First-principles data

crystal & case & theory & remark & mean length of the stretching bonds [Å] \\
\hline
OH-terminated α-cristobalite SiO2(101) with 4.9 single Si-OH groups per nm² & band of the O-H stretch of hydrogen-bonded OH bonded to Si (one mode per cell) at the reacting site after the step O-HfCl3* + MeOH → O-HfCl2(OMe)* + HCl (earlier: HfCl4 binds at O-H and loses Cl as HCl), slab model with a cell area of 1.6 nm² & rev-vdW-DF2 & the product may have lower forms & 0.992 \\